Computed values

An In atom (bonded to 5 O; 3.37 Å from the defect) at an O vacancy holding two H (charge +2; as one H on metal and a hydroxyl; the missing O was bonded to 2 In and 2 Zn; nearest metals In at 2.0 Å, In at 2.2 Å, Zn at 2.2 Å, Zn at 2.3 Å and Ga at 3.4 Å) in InGaZnO4 (amorphous, low density, 5.24 g/cm³) was studied in r2SCAN (remark: such values missed their lab check, which had only other elements; a learned potential made the glass), where its ¹¹⁵In C_Q equals -229 MHz and its asymmetry parameter η of the electric field gradient tensor equals 0.43.